First-principles data

Compound	Case	Theory	Remark	Result
low-density a-InGaZnO<sub>4</sub> (ρ = 5.53 g/cm³)	metal atom (of those within 4 Å) whose 1s level changes most at an O vacancy (charge +2)	LAK ΔSCF on r2SCAN geometries	not checked against measurements; a learned potential made the glass; some sites include a lasting rearrangement of the glass	1σ spread of the Zn 2p core-level binding-energy shift over 9 sites where that atom is Zn 0.41 eV
amorphous mixed oxide of indium, gallium and zinc in the atomic proportions 5:1:3	metal atom (of those within 4 Å) whose 1s level changes most at an O vacancy (charge +2)	HSE06 ΔSCF on r2SCAN geometries	not checked against measurements; a learned potential made the glass; most sites include a lasting rearrangement of the glass	1σ spread of the Zn 2p core-level binding-energy shift over 13 sites where that atom is Zn 0.57 eV